Calculated properties

compound	system	theory	remark	result
Zn-Mo co-doped wurtzite AlN with 37.5% Zn and 12.5% Mo on the cation sites	unstressed, disorder represented by a single Al₂₄Zn₁₈Mo₆N₄₈ quasirandom cell	HSE	the same calculation in r2SCAN+rVV10 missed its lab check; the gap is narrow, which makes responses unsure; only r2SCAN+rVV10 found the lowest electronic state; an electronic state is unsure	ε∞,⊥ 5.90; electronic contribution-only relative permittivity ε∞,33, 3 ∥ c 6.50
amorphous InGaZnO4 of low density (5.24 g/cm³)	O atom (bonded to 2 Ga and 1 Zn; 3.86 Å from the defect) at an O vacancy holding two H (charge +2; as one H on metal and a hydroxyl; the missing O was bonded to 2 In and 2 Zn; nearest metals Zn at 1.9 Å, Zn at 2.0 Å, In at 2.3 Å, In at 2.7 Å and Ga at 3.5 Å)	r²SCAN	not checked against measurements; a learned potential made the glass; without the cell's charged background, about 0.2 eV higher per unit of positive charge; with the core hole its sign may differ	initial-state ΔBE(O 1s) vs. the O mean in the defect-free film 0.57 eV; initial-state O 1s core-level shift (CLS) from the same atom's binding energy in the pristine structure -0.14 eV
solid Ga(C10H18NO2)2Cl (C10H18NO2 has SMILES CCOCCCN=C(C)C=C(C)[O-])	molecular crystal in the P21/c structure, primitive cell of 4 formula units	rev-vdW-DF2	this method missed its lab check on differences between like compounds; this functional's sublimation energies depend on the pseudopotentials	static-lattice sublimation energy 181.7 kJ/mol; latent heat of sublimation at 298 K, estimated by subtracting 2RT from the static energy 176.7 kJ/mol; cohesive energy of the crystal relative to unrelaxed molecules 190.9 kJ/mol; energy change upon gas-phase geometry optimization of a molecule extracted from the crystal -9.2 kJ/mol
N on O's site in amorphous Ga2O3	at an O site originally bonded to Ga at 1.82 Å, Ga at 1.84 Å, Ga at 1.89 Å, Fermi level at the conduction band minimum, against ½N2 and ½O2	HISS	a learned potential made the glass; not checked against measurements, and a related check on crystals missed; a single hole may be bound too weakly; one site in one model	charged-state formation energy (q = 0) 4.77 eV
a rearranged form of bare monoclinic HfO2(001), after replacing 11.4 O per nm² by 2 F each	1.05 nm² cell	HSE06//r2SCAN+rVV10	a rebuilt layer, which a real surface needn't reach	highest occupied state of the slab's upper half relative to the vacuum level -8.72 eV; LUMO level of the upper half of the slab relative to vacuum -2.42 eV
Si₀.₅Ge₀.₅(100)-(2×1) slab with one H adsorbed on each atom of the surface dimers	butanethiol adsorbed, 10 Pa gas pressure, 1.22 nm² cell	transition-state theory on HSE06-D3(BJ)//r2SCAN+rVV10	not checked against measurements; one random arrangement of the alloy	log10 θ_mol,eq (fractional, non-reactive) at 250 °C -8.5
SiMe3(NEt2) adsorbed on amorphous SiO2 with 4.1 F per nm²	coverage 0.69 × 10¹⁴ cm⁻², molecular state	r2SCAN+rVV10	one small patch, and a learned potential made the glass; the surface is metastable, as it has a lower form	net Bader charge of the adsorbate 0.04 e; change in vacuum level on adsorption -0.15 eV
gas-phase dissociative ionization e⁻ + GaMe(AsH3) → Ga(AsH3)⁺ + CH3 + 2 e⁻	-	CCSD(T)//ωB97X-D3(BJ)	not checked against measurements	0 K thermochemical limit for the reaction 8.02 eV